Simulation summary

Q: What does HSE12+SOC give for trigonal ZrPt₂Se₃Te₃ in No. 156?
A: The DOS within ~0.2 eV of E_F is 0.119 states/eV per atom.